Relaxed structures from a DFT study of these cases:
- N on O's site with added H near the interface of amorphous SiO2 on amorphous InGaZnO4
- N on O's site near the interface of amorphous SiO2 on amorphous InGaZnO4

They can include metastable forms and reference structures, such as a clean host or a free molecule. Learned potentials proposed many of the starting structures, and made any amorphous part.

A periodic cell (Ga20HIn20NO149Si35Zn20), relaxed in r2SCAN:
246
Lattice="11 0 0 0 11 0 0 0 26.3236" pbc="T T T"
O 7.639 10.073 0.089
Si 9.316 10.104 0.087
O 6.821 1.976 0.341
O 9.828 0.56 0.4
O 1.416 7.555 0.406
O 4.948 3.914 0.53
Zn 0.449 5.817 0.595
Ga 6.319 0.234 0.729
Zn 8.953 2.155 0.707
O 2.313 2.627 0.812
O 2.172 10.567 0.796
In 5.283 5.926 0.995
O 9.516 6.006 0.952
N 6.531 7.604 1.235
O 9.916 9.046 1.195
In 8.595 7.525 1.944
Ga 0.735 8.652 1.955
In 1.941 1.024 2.244
Zn 2.793 3.975 2.209
O 0.949 4.798 2.245
O 8.945 3.285 2.252
O 6.195 10.771 2.488
Zn 5.741 8.808 2.592
O 4.208 5.34 2.712
Ga 10.612 3.629 2.915
O 2.375 8.191 2.857
O 10.668 7.413 3.089
O 0.356 1.993 3.211
O 5.928 2.755 3.208
O 0.729 10.212 3.167
O 3.49 10.905 3.285
Zn 7.795 2.483 3.548
O 3.069 2.572 3.541
Zn 3.598 6.977 3.722
O 8.018 8.536 3.739
Ga 5.499 4.441 3.796
In 5.003 1.066 4.023
O 6.961 5.572 3.961
Zn 0.694 5.976 4.002
Ga 2.357 9.672 3.977
Zn 7.506 10.358 3.983
O 8.595 0.879 4.317
O 5.1 8.116 4.279
O 10.339 4.507 4.568
In 10.706 0.623 4.673
In 9.857 8.222 4.841
O 2.376 6.112 4.954
Zn 6.775 7.308 5.021
Ga 2.598 2.227 5.28
O 6.141 10.808 5.308
In 8.374 4.902 5.428
O 1.715 0.647 5.473
O 4.748 4.565 5.474
O 7.277 3.12 5.6
O 2.671 9.036 5.666
O 10.467 9.879 5.8
O 8.577 6.919 5.9
O 4.305 1.872 5.961
Zn 4.972 9.29 5.969
O 0.18 7.04 6.078
Ga 3.159 5.009 6.312
In 7.993 1.266 6.44
O 10.142 1.868 6.356
O 1.887 3.58 6.379
Zn 10.887 3.657 6.391
Ga 1.9 7.557 6.493
Ga 5.62 3.475 6.754
O 6.199 7.931 6.967
In 2.002 10.507 7.235
O 9.46 4.766 7.323
O 3.046 6.438 7.437
Ga 10.001 6.627 7.5
O 4.235 10.126 7.6
O 8.138 10.523 7.568
Ga 4.532 0.94 7.709
O 6.162 1.811 7.651
O 6.609 4.897 7.65
Zn 10.025 9.847 7.696
O 4.034 3.925 7.941
Ga 7.5 8.828 7.92
O 1.565 8.629 8.143
O 2.768 1.269 8.25
O 9.208 8.122 8.285
Zn 10.401 1.672 8.39
Zn 5.639 6.574 8.37
O 8.521 2.225 8.492
Ga 2.413 3.051 8.463
O 0.337 10.996 8.49
Ga 7.961 4.025 8.628
O 0.574 3.256 8.8
O 0.367 6.157 8.759
Ga 6.846 1.443 9.434
In 2.276 6.981 9.389
O 4.351 7.616 9.498
O 6.835 9.039 9.64
O 5.052 0.689 9.714
Ga 10.766 4.692 9.664
In 4.759 9.593 9.765
O 6.639 3.282 9.944
Zn 4.855 4.105 9.872
O 8.933 4.92 9.942
Zn 0.924 9.661 9.982
O 3.146 3.047 10.269
O 6.238 6.044 10.44
O 3.432 5.575 10.588
O 2.835 10.11 10.741
O 7.68 0.679 10.888
In 3.127 1.122 10.945
In 8.358 9.604 10.925
O 10.3 10.321 10.859
O 1.361 8.011 11.079
Ga 7.898 5.838 11.231
O 0.508 4.988 11.334
Ga 4.744 6.722 11.32
O 9.756 2.527 11.426
Zn 2.335 4.271 11.528
O 8.935 7.296 11.673
Ga 10.552 0.897 11.816
In 7.729 2.658 11.829
O 1.254 1.593 11.944
O 4.748 8.494 12.033
O 5.697 2.508 12.354
In 0.123 6.914 12.351
Zn 10.555 3.847 12.622
O 7.6 4.643 12.607
In 2.678 8.938 12.713
O 7.567 9.464 12.852
O 3.584 1.098 13.033
O 4.542 5.71 13.078
O 9.909 0.062 13.408
O 2.167 6.871 13.385
Si 5.083 1.523 13.526
O 2.42 4.167 13.459
Ga 5.74 9.187 13.519
O 5.909 0.123 13.646
Zn 8.495 7.88 13.568
Zn 7.89 0.205 13.717
O 10.241 5.507 13.671
O 10.391 8.398 13.695
O 1.356 10.173 13.747
In 5.926 4.205 13.891
Si 3.086 5.62 13.89
In 1.881 2.016 13.966
O 8.194 2.098 14.018
O 10.838 2.686 14.144
Si 10.822 9.895 14.136
O 6.598 7.72 14.378
O 4.056 9.204 14.494
O 5.063 2.513 14.778
Si 9.447 2.549 14.975
Si 9.735 5.456 15.204
O 8.617 6.646 15.4
O 9.069 4.026 15.54
O 6.332 5.27 15.539
O 3.381 5.645 15.482
Si 6.961 6.709 15.606
O 10.376 10.039 15.706
O 2.096 2.017 15.948
Si 4.032 9.675 16.061
O 9.704 1.556 16.222
O 10.978 5.703 16.19
O 5.374 10.554 16.262
O 7.895 10.749 16.444
O 2.73 10.516 16.483
Si 9.497 0.011 16.646
O 4.373 3.727 17.034
Si 3.554 5.095 17
O 6.606 7.391 17.024
Si 2.462 1.003 17.113
O 4.171 8.438 17.08
Si 6.507 0.161 17.214
O 6.308 1.761 17.359
O 2.058 4.907 17.622
Si 0.56 5.511 17.67
Si 4.961 2.515 17.894
Si 5.214 7.479 17.853
O 3.786 1.405 17.983
O 4.408 6.09 17.962
O 1.263 0.934 18.197
O 9.91 10.774 18.183
O 0.611 7.001 18.316
O 10.576 4.578 18.572
O 6.476 10.507 18.698
Si 10.926 0.708 19.041
O 10.101 2.075 19.313
O 5.703 8.048 19.299
O 5.376 3.101 19.36
O 2.653 8.121 19.633
Si 1.213 7.384 19.75
Si 10.332 3.578 19.82
Si 5.906 9.564 19.87
O 3.09 3.921 20.337
O 0.3 0.024 20.447
O 4.412 9.967 20.375
O 0.221 8.389 20.539
Si 4.673 3.825 20.603
O 1.42 6.028 20.596
O 0.623 3.549 20.781
O 9.076 4.05 20.763
O 5.167 5.351 20.859
Si 3.38 8.845 20.897
Si 1.821 4.556 21.089
O 6.835 9.664 21.182
Si 0.653 9.738 21.342
O 2.226 9.618 21.722
O 4.085 7.674 21.794
O 4.944 2.977 21.952
Si 5.048 6.409 22.07
O 6.562 6.901 22.307
Si 8.811 3.933 22.352
O 6.106 0.756 22.646
O 7.481 3.073 22.669
O 2.099 4.678 22.669
O 10.875 9.85 22.733
Si 6.802 10.295 22.694
O 8.97 8.046 22.813
Si 6.051 2.328 22.916
O 10.129 3.366 23.094
O 8.6 5.423 23.061
O 8.36 10.591 23.078
Si 7.892 6.92 23.179
O 4.503 5.602 23.412
Si 9.481 9.484 23.412
O 6.124 9.304 23.751
Si 2.982 5.169 23.914
O 5.561 2.58 24.453
O 2.349 6.524 24.55
Si 10.651 3.47 24.636
H 6.411 4.975 24.732
O 7.577 6.979 24.779
O 0.852 2.437 24.89
O 3.022 3.887 24.92
O 9.728 9.41 24.997
O 3.08 1.069 25.146
O 0.009 5.012 25.093
O 2.831 9.215 25.063
O 6.889 4.517 25.445
Si 2.354 2.498 25.515
O 9.286 3.256 25.502
In 8.864 5.391 25.488
Si 2.667 7.691 25.65
In 6.146 8.538 25.634
Si 5.979 3.149 25.898
Si 3.207 10.595 25.894
O 4.179 7.322 26.177
O 4.837 10.419 26.261

A periodic cell (Ga20HIn20NO149Si35Zn20, charge +2), relaxed in HSE06:
246
Lattice="11 0 0 0 11 0 0 0 26.3236" pbc="T T T"
O 4.031 7.042 0.178
Si 9.285 10.021 0.168
O 7.57 9.885 0.303
O 6.753 1.939 0.374
Zn 0.453 5.771 0.44
O 1.379 7.569 0.442
O 9.663 0.501 0.512
Zn 8.847 2.159 0.544
O 2.154 2.467 0.639
O 4.7 3.755 0.613
Ga 6.231 0.245 0.734
N 5.189 7.746 0.824
O 2.086 10.42 0.764
O 9.541 6.008 0.921
O 10.057 9.011 1.206
In 5.582 5.652 1.274
Ga 0.99 8.88 1.794
Zn 2.93 3.846 1.86
H 7.38 9.077 1.907
O 8.977 3.352 2.064
O 0.999 4.756 2.085
In 1.904 1.022 2.162
In 9.222 7.359 2.302
Zn 4.557 9.214 2.381
O 6.017 10.771 2.463
Ga 10.631 3.629 2.734
O 4.024 5.295 2.73
O 2.646 8.45 2.811
O 7.666 8.685 2.756
O 0.335 2.01 3.113
O 0.718 10.299 3.09
O 5.846 2.721 3.205
O 6.649 5.513 3.191
O 0.103 7.522 3.179
O 3.511 10.84 3.28
O 3.014 2.501 3.364
Zn 7.746 2.704 3.352
Zn 3.545 6.954 3.71
Ga 5.28 4.341 3.785
Zn 0.918 5.8 3.816
Zn 7.537 10.422 3.772
In 5.031 1.019 4.029
Zn 6.687 7.289 4.021
O 8.508 1.054 4.085
Ga 2.228 9.851 4.124
O 5.043 8.179 4.195
O 10.402 4.543 4.402
In 10.578 0.691 4.506
O 8.601 7.014 4.514
O 2.36 6.184 5.041
In 10.396 8.251 4.991
Ga 2.527 2.189 5.117
O 1.625 0.578 5.32
In 8.518 5.093 5.277
O 6.372 10.855 5.27
O 7.342 3.427 5.415
O 4.763 4.657 5.505
O 9.681 10.03 5.496
O 1.583 8.96 5.579
O 4.224 1.875 5.792
Zn 5.359 9.187 5.898
In 7.93 1.347 6.202
O 10.085 1.914 6.205
O 1.84 3.562 6.182
Zn 10.87 3.712 6.237
O 0.089 6.87 6.314
Ga 3.126 4.943 6.366
Ga 1.835 7.449 6.615
Ga 5.657 3.594 6.762
O 3.994 10.168 6.792
O 6.316 7.985 7.132
O 9.404 4.929 7.193
In 1.963 10.489 7.199
Ga 4.59 0.8 7.442
O 6.175 1.896 7.373
O 2.99 6.368 7.517
Zn 9.825 10.026 7.471
O 6.579 4.92 7.754
Ga 10.093 6.577 7.84
O 7.963 10.735 7.809
O 3.969 3.869 7.914
O 9.216 8.183 8.01
Ga 7.491 8.938 8.112
O 2.861 1.16 8.183
Zn 10.428 1.712 8.232
O 8.565 2.262 8.348
O 1.651 8.609 8.271
O 0.24 10.958 8.294
Ga 2.489 2.893 8.543
Zn 5.753 6.628 8.484
Ga 7.913 3.98 8.661
O 0.645 3.211 8.782
O 0.413 6.118 9.017
O 5.362 0.274 9.148
Ga 7.074 1.152 9.117
In 2.407 6.96 9.503
O 4.433 7.628 9.602
O 6.649 3.073 9.841
Ga 10.841 4.549 9.8
Zn 4.912 3.966 9.894
O 8.993 4.909 9.873
O 7.026 8.87 9.884
Zn 0.825 9.492 9.913
In 4.992 9.516 10.167
O 3.198 2.902 10.331
O 6.321 5.966 10.501
O 3.537 5.479 10.624
O 7.691 0.58 10.786
O 10.395 10.357 10.854
O 3.088 10.117 10.958
O 1.438 8.002 11.144
In 8.477 9.622 11.146
In 3.015 1.091 11.229
Ga 7.993 5.785 11.262
O 9.717 2.481 11.426
Ga 4.846 6.605 11.427
O 0.555 4.876 11.454
Zn 2.409 4.218 11.602
In 7.647 2.49 11.711
O 9.016 7.236 11.74
Ga 10.574 0.907 11.896
O 1.235 1.658 12.096
O 4.876 8.403 12.138
O 5.657 2.443 12.335
In 0.221 6.864 12.427
O 7.707 4.485 12.544
Zn 10.38 3.83 12.676
In 2.747 8.9 12.836
O 7.661 9.461 13.036
O 4.667 5.639 13.139
O 3.56 1.175 13.251
O 9.935 0.016 13.423
O 2.295 6.825 13.395
O 2.53 4.154 13.536
O 5.915 0.097 13.61
Si 5.12 1.52 13.588
Ga 5.813 9.149 13.644
O 10.228 5.512 13.707
Zn 8.577 7.823 13.664
O 10.468 8.37 13.724
O 1.397 10.138 13.79
Zn 7.896 0.187 14.001
In 6.134 4.155 13.957
Si 3.214 5.593 13.957
In 1.875 2.144 14.144
O 8.223 2.088 14.086
O 10.831 2.706 14.187
Si 10.865 9.874 14.175
O 6.657 7.682 14.471
O 4.111 9.188 14.572
O 5.271 2.504 14.826
Si 9.46 2.556 15.046
Si 9.794 5.457 15.263
O 3.484 5.67 15.539
O 8.693 6.654 15.485
O 9.107 4.04 15.605
O 6.439 5.247 15.595
Si 7.038 6.692 15.705
O 10.376 10.033 15.731
O 2.071 2.024 16.105
Si 4.086 9.702 16.132
O 0.092 5.713 16.158
O 9.767 1.558 16.27
O 5.409 10.626 16.257
O 7.915 10.819 16.427
O 2.779 10.527 16.553
Si 9.531 0.019 16.689
O 4.396 3.736 17.097
Si 3.625 5.132 17.067
O 6.694 7.373 17.117
Si 6.527 0.211 17.245
Si 2.479 0.988 17.236
O 4.294 8.489 17.158
O 6.325 1.798 17.45
O 2.124 4.998 17.668
Si 0.615 5.563 17.668
Si 5.303 7.5 17.937
Si 4.971 2.538 17.988
O 4.489 6.119 18.017
O 3.81 1.416 18.073
O 9.912 10.78 18.224
O 1.296 0.854 18.327
O 0.584 7.051 18.308
O 10.614 4.593 18.491
O 6.498 10.503 18.69
Si 10.907 0.723 19.108
O 10.1 2.113 19.286
O 5.774 8.078 19.382
O 5.358 3.132 19.451
O 2.611 8.167 19.63
Si 1.166 7.444 19.748
Si 10.346 3.627 19.753
Si 5.909 9.62 19.898
O 3.107 4.07 20.422
O 4.396 9.992 20.355
O 0.185 8.456 20.537
O 0.188 0.08 20.555
O 9.097 4.189 20.65
O 1.346 6.093 20.6
O 0.64 3.582 20.706
Si 4.68 3.9 20.679
O 5.251 5.404 20.904
Si 3.347 8.889 20.883
Si 1.77 4.632 21.098
O 6.817 9.842 21.205
Si 0.619 9.774 21.383
O 2.204 9.675 21.712
O 4.038 7.714 21.782
O 4.894 3.062 22.045
Si 4.997 6.457 22.096
Si 8.79 4.041 22.223
O 7.478 3.163 22.482
O 6.458 7.013 22.473
O 1.935 4.759 22.697
Si 6.824 10.465 22.705
O 6.131 0.914 22.79
O 8.886 8.101 22.842
O 10.887 9.803 22.812
O 10.104 3.443 22.94
Si 6.086 2.502 22.962
O 8.542 5.471 23.029
O 8.394 10.677 23.085
Si 7.854 6.941 23.222
O 4.367 5.631 23.373
Si 9.45 9.514 23.431
O 6.114 9.489 23.76
Si 2.933 5.07 23.903
O 5.776 2.913 24.503
Si 10.53 3.457 24.495
O 0.699 2.388 24.752
O 2.974 3.689 24.768
O 2.353 6.321 24.79
O 7.601 6.996 24.849
O 2.856 0.889 24.999
O 9.608 9.417 25.032
O 10.851 4.959 25.072
O 2.961 9.039 25.111
Si 2.206 2.361 25.344
O 9.122 3.182 25.28
In 6.249 8.566 25.49
In 8.691 5.275 25.554
Si 2.65 7.579 25.75
Si 3.139 10.517 25.837
Si 5.96 3.252 26.062
O 6.879 4.607 26.28
O 4.712 10.534 26.303

A periodic cell (Ga20HIn20NO149Si35Zn20, charge +2), relaxed in HSE06:
246
Lattice="11 0 0 0 11 0 0 0 26.3236" pbc="T T T"
O 7.649 9.928 0.134
Si 9.353 10.069 0.055
O 3.971 7.055 0.194
O 9.751 0.556 0.299
O 6.832 1.935 0.356
Zn 0.41 5.736 0.546
O 1.323 7.586 0.46
Zn 8.903 2.178 0.592
O 4.76 3.696 0.62
Ga 6.332 0.234 0.723
O 2.157 2.516 0.714
O 9.468 6.054 0.831
N 5.133 7.729 0.844
O 2.397 10.515 0.815
O 10.065 9.108 1.166
In 5.543 5.613 1.267
Zn 2.758 3.861 2.036
In 9.032 7.532 2.007
Ga 0.887 8.687 1.993
In 1.951 0.976 2.218
O 8.968 3.24 2.181
O 0.879 4.743 2.208
O 6.033 10.675 2.4
Zn 4.562 9.127 2.469
O 3.981 5.224 2.719
Ga 10.595 3.546 2.909
O 2.554 8.328 2.859
O 6.596 5.493 3.142
O 0.771 10.245 3.095
O 0.361 1.931 3.216
O 5.876 2.63 3.201
O 10.823 7.455 3.178
O 3.553 10.747 3.321
O 8.047 8.503 3.439
O 3.033 2.441 3.468
Zn 7.772 2.495 3.461
Ga 5.278 4.267 3.727
Zn 3.515 6.873 3.757
Zn 7.432 10.284 3.757
Zn 0.674 5.834 4.005
In 5.032 0.965 4.053
O 8.526 0.825 4.194
O 5.01 8.103 4.218
Ga 2.244 9.773 4.166
Zn 6.66 7.162 4.253
In 10.618 0.574 4.612
O 10.305 4.428 4.566
In 9.71 8.059 4.937
O 2.301 6.054 5.014
Ga 2.565 2.093 5.224
O 8.195 6.74 5.337
O 6.246 10.729 5.276
O 1.704 0.463 5.395
O 7.271 3.111 5.495
O 4.776 4.546 5.466
In 8.39 4.796 5.603
O 2.513 8.917 5.722
O 10.286 9.813 5.656
O 4.274 1.769 5.89
Zn 5.156 9.142 5.994
O 0.049 6.946 6.157
In 7.926 1.153 6.325
O 10.079 1.801 6.293
O 1.892 3.465 6.309
Ga 3.154 4.914 6.337
Zn 10.904 3.57 6.394
Ga 1.813 7.43 6.533
Ga 5.646 3.466 6.762
O 6.234 7.925 7.13
In 2.056 10.386 7.283
O 9.528 4.782 7.353
O 2.932 6.309 7.482
O 4.259 10.065 7.535
O 6.169 1.786 7.561
O 6.696 4.835 7.612
Zn 10.035 9.802 7.592
O 8.163 10.538 7.619
Ga 4.547 0.881 7.662
Ga 10.164 6.533 7.751
O 4.031 3.837 7.898
Ga 7.507 8.86 7.999
O 9.2 8.044 8.078
O 2.776 1.197 8.157
O 1.52 8.524 8.192
Zn 10.357 1.575 8.344
O 0.339 10.916 8.417
O 8.512 2.209 8.464
Ga 2.412 2.947 8.454
Zn 5.783 6.591 8.472
Ga 7.965 3.98 8.693
O 0.567 3.171 8.756
O 0.441 6.044 8.95
Ga 6.863 1.431 9.383
In 2.34 6.944 9.451
O 4.367 7.608 9.55
O 5.083 0.66 9.631
O 6.901 9.08 9.729
Ga 10.809 4.524 9.784
In 4.794 9.578 9.774
O 6.62 3.261 9.924
Zn 4.825 4.028 9.881
O 8.979 4.896 9.949
Zn 0.921 9.628 10.015
O 3.119 2.974 10.246
O 6.333 6.108 10.436
O 3.545 5.506 10.6
O 2.875 10.111 10.745
O 7.681 0.734 10.87
O 10.325 10.393 10.855
In 3.143 1.096 11.034
In 8.375 9.73 11.014
O 1.404 7.995 11.112
Ga 7.97 5.843 11.254
Ga 4.816 6.711 11.348
O 9.786 2.545 11.447
O 0.569 4.926 11.407
Zn 2.403 4.243 11.558
O 9.01 7.278 11.705
In 7.747 2.637 11.848
Ga 10.602 0.928 11.879
O 1.3 1.611 12.015
O 4.781 8.49 12.069
O 5.72 2.527 12.358
In 0.162 6.908 12.38
O 7.629 4.623 12.59
Zn 10.55 3.857 12.689
In 2.718 8.915 12.752
O 7.62 9.496 12.916
O 3.625 1.145 13.086
O 4.614 5.724 13.095
O 9.948 0.06 13.433
O 2.227 6.861 13.381
Si 5.138 1.552 13.546
O 2.519 4.172 13.487
Ga 5.777 9.205 13.543
O 5.953 0.148 13.642
Zn 8.543 7.892 13.585
O 10.252 5.53 13.691
O 10.437 8.4 13.721
O 1.396 10.149 13.763
Zn 7.927 0.212 13.888
In 5.997 4.229 13.922
Si 3.159 5.635 13.904
In 1.937 2.081 14.023
O 8.258 2.125 14.051
O 10.888 2.701 14.183
Si 10.864 9.895 14.162
O 6.642 7.753 14.416
O 4.094 9.245 14.52
O 5.163 2.539 14.795
Si 9.499 2.585 15.015
Si 9.778 5.498 15.233
O 8.661 6.679 15.434
O 3.441 5.693 15.492
O 9.138 4.062 15.585
O 6.388 5.305 15.557
Si 7.011 6.743 15.637
O 10.393 10.058 15.727
O 2.139 2.061 15.992
Si 4.066 9.746 16.073
O 0.047 5.786 16.17
O 5.385 10.669 16.239
O 9.765 1.591 16.253
O 7.915 10.846 16.4
O 2.763 10.566 16.528
Si 9.529 0.05 16.654
Si 3.598 5.157 17.01
O 4.404 3.785 17.062
O 6.662 7.421 17.059
O 4.252 8.531 17.11
Si 6.525 0.261 17.181
Si 2.487 1.05 17.158
O 6.327 1.846 17.407
O 2.104 4.981 17.63
Si 0.613 5.591 17.65
Si 4.97 2.581 17.939
Si 5.265 7.535 17.862
O 3.803 1.466 18.035
O 4.442 6.162 17.968
O 1.273 0.977 18.228
O 9.905 10.832 18.201
O 0.669 7.072 18.315
O 10.604 4.662 18.518
O 6.499 10.566 18.643
Si 10.912 0.795 19.039
O 10.083 2.166 19.285
O 5.731 8.12 19.319
O 5.357 3.179 19.412
O 2.7 8.15 19.688
Si 10.336 3.676 19.759
Si 1.236 7.445 19.758
Si 5.909 9.655 19.806
O 3.081 3.993 20.438
O 4.436 10.062 20.372
O 0.255 0.129 20.467
O 0.249 8.481 20.508
Si 4.665 3.926 20.639
O 1.413 6.108 20.632
O 0.617 3.616 20.727
O 9.102 4.229 20.696
O 5.119 5.482 20.842
Si 3.382 8.961 20.899
Si 1.777 4.624 21.122
O 6.869 9.847 21.109
Si 0.638 9.831 21.315
O 2.218 9.738 21.706
O 4.166 7.892 21.896
O 4.982 3.139 22.017
Si 4.988 6.482 22.084
Si 8.842 4.031 22.27
O 6.491 6.976 22.399
O 7.559 3.109 22.524
Si 6.827 10.505 22.566
O 6.121 0.919 22.715
O 1.959 4.755 22.718
O 10.823 9.89 22.697
O 8.911 8.065 22.782
Si 6.121 2.52 22.953
O 10.168 3.476 22.982
H 5.255 8.949 23.043
O 8.531 5.45 23.116
Si 7.854 6.943 23.215
O 8.291 10.568 23.205
O 4.361 5.692 23.367
Si 9.47 9.466 23.401
O 5.945 9.426 23.547
Si 2.92 5.144 23.935
O 5.795 2.86 24.493
Si 10.605 3.465 24.544
O 2.334 6.441 24.735
O 0.789 2.409 24.773
O 7.546 7.099 24.814
O 2.994 3.803 24.85
O 3.005 1 25.035
O 9.733 9.351 24.975
O 10.912 4.967 25.118
O 2.989 9.095 25.121
O 9.186 3.183 25.304
Si 2.28 2.433 25.421
In 8.689 5.259 25.479
In 6.218 8.625 25.567
Si 2.604 7.646 25.776
Si 3.293 10.586 25.819
O 4.944 10.512 26.031
Si 6.007 3.233 26.055
O 6.88 4.629 26.193

A periodic cell (Ga20HIn20NO149Si35Zn20, charge +3, net moment 1 μB), relaxed in HSE06:
246
Lattice="11 0 0 0 11 0 0 0 26.3236" pbc="T T T"
O 4.702 10.532 0.002
O 4.036 7.043 0.181
Si 9.289 10.031 0.162
O 7.573 9.892 0.302
O 6.755 1.941 0.382
Zn 0.453 5.768 0.441
O 1.381 7.563 0.444
O 9.668 0.504 0.536
Zn 8.849 2.16 0.525
O 4.706 3.754 0.625
Ga 6.228 0.247 0.736
O 2.152 2.465 0.654
N 5.193 7.75 0.827
O 2.074 10.418 0.775
O 9.54 5.996 0.93
O 10.06 9.01 1.193
In 5.588 5.657 1.27
Ga 0.984 8.892 1.776
Zn 2.935 3.846 1.861
H 7.382 9.083 1.901
O 8.987 3.338 2.065
O 1 4.752 2.092
In 1.901 1.024 2.176
In 9.219 7.366 2.288
Zn 4.555 9.22 2.372
O 6.006 10.782 2.471
Ga 10.636 3.623 2.74
O 4.027 5.302 2.728
O 2.643 8.448 2.802
O 7.663 8.692 2.752
O 0.707 10.299 3.101
O 0.356 2.02 3.161
O 5.852 2.721 3.23
O 6.655 5.512 3.207
O 0.096 7.529 3.18
Zn 7.744 2.67 3.319
O 3.497 10.842 3.298
O 3.032 2.507 3.389
Zn 3.543 6.957 3.707
Ga 5.275 4.347 3.78
Zn 0.906 5.807 3.806
Zn 7.519 10.429 3.768
In 5.012 1.028 4.041
Zn 6.679 7.301 4.019
O 8.504 1.051 4.1
Ga 2.219 9.827 4.111
O 5.034 8.19 4.211
O 10.395 4.535 4.412
In 10.574 0.693 4.53
O 8.593 7.019 4.514
O 2.35 6.176 5.037
In 10.376 8.256 4.982
Ga 2.518 2.192 5.131
In 8.503 5.086 5.248
O 6.363 10.866 5.281
O 1.614 0.589 5.357
O 7.317 3.425 5.47
O 4.76 4.658 5.503
O 9.678 10.032 5.521
O 1.6 8.967 5.588
O 4.21 1.865 5.832
Zn 5.344 9.204 5.909
In 7.904 1.332 6.215
O 10.05 1.913 6.236
O 1.835 3.551 6.235
Zn 10.847 3.709 6.245
O 0.074 6.877 6.305
Ga 3.126 4.95 6.358
Ga 1.823 7.442 6.601
Ga 5.674 3.583 6.735
O 4.018 10.165 6.895
O 6.322 7.998 7.136
O 9.365 4.939 7.189
In 1.967 10.488 7.209
O 6.168 1.898 7.42
Ga 4.58 0.821 7.498
O 2.995 6.38 7.508
Zn 9.82 10.03 7.484
O 6.521 4.894 7.823
Ga 10.076 6.578 7.826
O 3.96 3.873 7.902
O 7.95 10.748 7.85
O 9.215 8.19 8.044
Ga 7.494 8.943 8.127
Zn 10.406 1.707 8.248
O 2.843 1.155 8.274
O 1.625 8.604 8.266
O 0.239 10.959 8.311
O 8.55 2.269 8.421
Ga 2.457 2.921 8.492
Zn 5.731 6.646 8.454
Ga 7.894 3.984 8.689
O 0.621 3.213 8.78
O 0.406 6.123 9.001
O 5.329 0.342 9.246
Ga 7.066 1.167 9.172
In 2.394 6.974 9.487
O 4.428 7.642 9.594
Zn 4.899 4.016 9.787
Ga 10.84 4.56 9.791
O 6.628 3.08 9.931
O 8.992 4.927 9.874
O 7.012 8.898 9.899
Zn 0.755 9.462 9.877
In 4.984 9.526 10.159
O 3.192 2.938 10.303
O 6.333 6.002 10.501
O 3.538 5.502 10.6
O 10.351 10.344 10.84
O 7.66 0.604 10.873
In 2.959 1.072 11.036
O 3.088 10.095 10.957
O 1.428 8.015 11.139
Ga 8.011 5.844 11.228
In 8.451 9.61 11.184
O 9.76 2.499 11.413
O 0.57 4.894 11.439
Ga 4.839 6.634 11.383
Zn 2.428 4.231 11.579
In 7.72 2.529 11.74
O 9.021 7.286 11.742
Ga 10.56 0.89 11.867
O 1.234 1.608 12.039
O 4.876 8.404 12.139
In 0.234 6.874 12.42
O 7.764 4.54 12.525
O 5.734 2.593 12.575
Zn 10.435 3.846 12.669
In 2.739 8.916 12.822
O 3.575 1.185 13.108
O 4.655 5.656 13.117
O 7.651 9.44 13.094
O 9.938 0.011 13.413
O 2.293 6.827 13.393
O 2.533 4.139 13.513
O 5.914 0.083 13.611
Si 5.084 1.439 13.558
O 10.248 5.523 13.701
Zn 8.607 7.813 13.695
O 10.494 8.375 13.731
Ga 5.813 9.083 13.658
O 1.408 10.169 13.805
In 6.182 4.341 13.877
Si 3.199 5.584 13.945
Zn 7.919 0.17 14.025
In 1.852 2.08 14.059
O 8.224 2.083 14.061
O 10.838 2.69 14.166
Si 10.876 9.882 14.179
O 6.65 7.606 14.476
O 4.115 9.178 14.569
O 5.259 2.55 14.756
Si 9.464 2.55 15.024
Si 9.825 5.449 15.259
O 3.509 5.641 15.521
O 8.717 6.642 15.492
O 9.12 4.035 15.575
O 6.477 5.199 15.629
Si 7.068 6.66 15.735
O 10.369 10.035 15.727
O 2.228 1.956 15.989
Si 4.088 9.664 16.142
O 9.757 1.554 16.25
O 0.122 5.687 16.153
O 5.392 10.625 16.243
O 7.903 10.818 16.406
O 2.775 10.463 16.593
Si 9.522 0.019 16.686
O 4.409 3.689 17.049
Si 3.64 5.097 17.05
O 6.727 7.334 17.143
O 4.334 8.443 17.143
Si 6.516 0.191 17.241
Si 2.489 0.96 17.201
O 6.293 1.781 17.418
O 2.143 4.96 17.652
Si 0.636 5.54 17.669
Si 4.953 2.518 18.004
O 4.517 6.072 18.002
Si 5.325 7.46 17.952
O 3.789 1.399 18.084
O 1.24 0.912 18.215
O 9.888 10.786 18.222
O 0.615 7.031 18.296
O 10.627 4.578 18.486
O 6.492 10.48 18.678
Si 10.902 0.737 19.081
O 10.083 2.114 19.291
O 5.345 3.133 19.446
O 5.783 8.055 19.388
O 2.625 8.138 19.632
Si 1.171 7.432 19.747
Si 10.348 3.625 19.76
Si 5.91 9.602 19.901
O 4.395 9.973 20.341
O 3.108 4.082 20.419
O 0.254 0.084 20.503
O 0.189 8.46 20.511
O 1.325 6.083 20.607
O 0.646 3.567 20.705
Si 4.678 3.904 20.685
O 9.102 4.198 20.652
O 5.261 5.402 20.905
Si 3.352 8.87 20.886
Si 1.767 4.626 21.106
O 6.815 9.841 21.203
Si 0.629 9.776 21.358
O 2.207 9.657 21.71
O 4.048 7.706 21.789
O 4.892 3.061 22.044
Si 5.007 6.449 22.104
Si 8.793 4.047 22.227
O 7.477 3.173 22.482
O 6.465 7.011 22.48
O 1.939 4.749 22.703
Si 6.82 10.469 22.704
O 6.127 0.919 22.783
O 8.892 8.112 22.843
O 10.876 9.831 22.774
O 10.108 3.445 22.939
Si 6.088 2.505 22.963
O 8.552 5.477 23.036
O 8.388 10.688 23.078
Si 7.864 6.949 23.225
O 4.375 5.619 23.376
Si 9.452 9.532 23.418
O 6.109 9.496 23.761
Si 2.938 5.064 23.909
O 5.777 2.911 24.506
Si 10.532 3.46 24.494
O 0.697 2.388 24.764
O 2.974 3.688 24.782
O 2.361 6.319 24.79
O 7.611 7.006 24.853
O 2.853 0.889 25.013
O 9.622 9.449 25.02
O 10.853 4.96 25.074
O 2.957 9.04 25.12
O 9.119 3.187 25.272
Si 2.204 2.36 25.355
In 8.694 5.279 25.55
In 6.252 8.568 25.487
Si 2.652 7.575 25.752
Si 3.132 10.515 25.847
Si 5.961 3.253 26.064
O 6.882 4.609 26.281
